Sn₂Si₃Ge₅C₁₀ (space group C2) by PBE -> energy of mixing from SnSi4C5 and SnGe4C5 in the I-4m2 structure 9.843 meV/atom